Ge in Fd-3m, pure shear stress on the (111) plane in the [11-2] direction by r²SCAN → Ge–Ge distance for the most elongated Ge–Ge neighbor pair under 17.5% shear strain 2.503 Å, Ge–Ge distance for the most elongated Ge–Ge neighbor pair under 21% shear strain 2.509 Å, Ge–Ge distance for the most elongated Ge–Ge neighbor pair under 24.5% shear strain 2.516 Å, Ge–Ge distance for the most elongated Ge–Ge neighbor pair under 28% shear strain 2.523 Å, Ge–Ge distance for the most elongated Ge–Ge neighbor pair under 31.5% shear strain 2.531 Å, Ge–Ge distance for the most elongated Ge–Ge neighbor pair under 35% shear strain 2.540 Å